Computed values

## K2NbOBr5 (Imm2)
r2SCAN+rVV10 results
volumetric mass density: 3.67 g/cm^3
energy relative to competing phases: 35 meV/atom
E_coh: 3.83 eV per atom

## LiMgCdIn (R-3m)
r2SCAN, for the best-conducting or the mean polarisation results
energy of the lowest-lying plasmon mode for the most conducting or the mean polarization: 10.25 eV

## Ba2Si (Pnma)
r2SCAN+rVV10 results
effective hole mass mh* along the direction of largest mass: 1.17 m_e
splitting between the top two valence bands at the VBM: 0.30 eV
closest approach in energy of the next band to the lowest conduction band in the vicinity of the CBM: 0.64 eV
minimum splitting between the top two valence bands near the VBM: 0.19 eV
averaged effective mass of the heavier carrier type (electron or hole): 0.43 m_e
contrast between the preferred directions of electrons and holes: 3.9

## BaAgSF (P4/nmm)
HSE06 results
calculated Eg (direct): 2.59 eV